First-principles data

hybrid DFT (HSE06) predicts that the Gd(Hf) defect in ferroelectric orthorhombic hafnium dioxide (remark: the host's gap may be too narrow; not checked against measurements; 4f levels left out) has a (1+/1-) charge transition level above the VBM of 0.69 eV and a (1+/1-) charge transition level below the CBM of 5.40 eV.
hybrid DFT (HSE06) predicts that Ga(Si)-O(C) in 4H-carborundum (most favourable atomic arrangement for each defect charge) (remark: its two charges lie on unlike sites or axes; not checked against measurements) has a (1+/0) charge transition level above the VBM of 2.70 eV, a linear pressure coefficient of ε(+1/0) − E_VBM of 17 meV/GPa and a pressure coefficient of EC − ε(+1/0) of -14 meV/GPa.